Computed values

| crystal | space group | theory | remark | formation energy per atom [eV per atom] |
|---|---|---|---|---|
| Rb5ClI4 | Immm | LDA | doubtful: it includes the strain energy of another functional's geometry | -1.81 |
| ScRhCd4 | F-43m | RPA@r²SCAN | - | -0.12 |
| Ba2CdTeO6 | Fm-3m | HSE06 | - | -2.03 |
| PtRhAl2 | I4/mmm | HSE06 | doubtful: it includes the strain energy of another functional's geometry | -1.23 |
| Y2S2Te | P-3m1 | MACE-MPA-0 (machine-learned potential) | - | -1.86 |
| Na2Te5 | C2/m | LDA | doubtful: it includes the strain energy of another functional's geometry | -0.32 |
| Mg3CdO4 | P-43m | LDA | - | -2.46 |
| Zr4SbC2As | P-6m2 | AM05 | - | -0.97 |
| SrGaSb | P3m1 | PBEsol | - | -0.64 |
| ordered In0.75Ga0.125Al0.125Sb | R3m | r²SCAN+rVV10 | doubtful: it includes the strain energy of another functional's geometry | -0.19 |
| ordered CsRbAuAs0.5P0.5 | Pm | r2SCAN | - | -0.59 |
| ordered Rb0.5Li0.5IO3 | Pm | HSE06 | - | -0.84 |
| Ca2Cu2In | Immm | PBEsol | - | -0.26 |
| HfTi2SiO8 | Cmm2 | r²SCAN+D3(BJ)-ATM | - | -3.26 |
| MoNiAl | P-6m2 | r2SCAN | doubtful | -0.10 |
| InFeB2O6 | R-3 | HSE06 | not the ground state | -2.13 |
| NiWS4 | P2/c | HSE06 | doubtful: the reference from which the result counts may be unsound | -0.27 |
| Pd3Al | I4/mmm | HSE06 | doubtful: it includes the strain energy of another functional's geometry | -0.77 |
| Sr2SCl2 | R-3m | r²SCAN+D3(BJ) | - | -2.72 |
| NaCuZnSnSe4 | I-4 | PET-MAD-S 1.6 (machine-learned potential) | - | -0.66 |
| ZrReSi | P-62m | HSE06 | doubtful: it includes the strain energy of another functional's geometry | -0.92 |
| BaCaPBr | R-3m | LDA | - | -1.79 |
| ordered CdSe0.6Te0.4 | Imm2 | r2SCAN | - | -0.67 |
| Pt3TeS2Se3 | Cm | r²SCAN+rVV10 | - | -0.44 |